First-principles data

Ag6CaGe2 (No. 123) ((001) plane strained biaxially by -2%) was studied in DFT (r2SCAN) (remark: doubtful: the k-mesh, or the interpolation on it, may be too coarse), where its shortest bond length from Ag to its first coordination sphere equals 2.619 Å.